DFT results

Within PET-OMAD-S (machine-learned potential), PtIr3 [#59] is found to have a volume of 14.3 Å³ per atom.
Within AM05, Y4Al2SnPbSi4 [P-1] is found to have a volume of 20.9 Å³ per atom.
Within PET-OMat-S (machine-learned potential), Ga2Te5 (digallium pentatelluride) [#87] is found to have a volume of 34.0 Å³ per atom.
Within PBEsol, AlGa2InAs2N2 [#8] is found to have a volume of 17.4 Å³ per atom.